First-principles data

We ran r²SCAN+SOC on orthorhombic ThAl intermetallic in Cmcm and found that its volume per atom is 26.8 A^3/atom.